SrCo2In2 (space group I4/mmm), on the lattice of SrIr2In2; DFT-PBEsol; frequency of the lowest Γ-point optical mode (negative values denote imaginary frequencies): 78.84 1/cm
Hf2PdSi2 (space group Immm); vdW-DF2; ΔEf: -0.5 eV atom⁻¹
Mg2Cd3ZnSe6 (space group C222); GLLB-SC; average electron effective mass: 0.16 m0
Cs2LiTlCl6 (space group Fm-3m, no. 225), ε_biax = +0.5% in the (001) plane; DFT-PBEsol; energy difference ΔE with respect to the unstrained lattice: 0.161 meV/atom; mean in-plane stress (negative in compression): 0.184 GPa
CuMnSb (space group P4/nmm, no. 129); DFT-PBEsol; net magnetic moment μ: 0.6 Bohr magnetons per atom
CuCNSe (space group R3m, no. 160); PET-OMat-S+D3(BJ) (machine-learned potential); frequency of the lowest Γ-point optical mode (negative values denote imaginary frequencies): 112.7 1/cm; average κL at room temperature: 3.392 W/mK; phonon thermal conductivity perpendicular to the c-axis at room temperature: 2.775 W/mK; c-axis lattice thermal conductivity at room temperature: 4.626 W/mK; average lattice thermal conductivity of the isotopically pure crystal at room temperature: 3.405 W/mK
Sc6CuAuIn4 (space group I4/mmm, no. 139); MACE-MPA-0 (machine-learned potential) (remark: without LO-TO splitting); maximum zone-center phonon frequency (no LO-TO splitting): 196 1/cm
ordered PbSe0.5Te0.5 (space group P4/nmm, no. 129), ε_biax = +1.6% in the (001) plane; hybrid DFT (HSE06); strain component in the direction normal to (001): -0.202 %
Mg2Ni3Si Laves phase; PET-OMat-S (machine-learned potential); ΔEf: -0.5 eV atom⁻¹
gray tin (elemental tin), ε_biax = +1% in the (110) plane; GFN1-xTB (tight binding); energy difference ΔE with respect to the unstrained lattice: 2.192 meV/atom; mean in-plane stress (negative in compression): 0.966 GPa
Ti2NbSn (space group Cmcm, no. 63); DFT-PBEsol; bulk resistivity at room temperature: 67 μΩ cm
titanium disilicide (TiSi2) (space group Cmcm, no. 63), with the lattice vectors of ZrSi2; DFT-PBEsol; electron-phonon coupling strength λ: 0.217; 300 K electron mean free path: 9.437 nm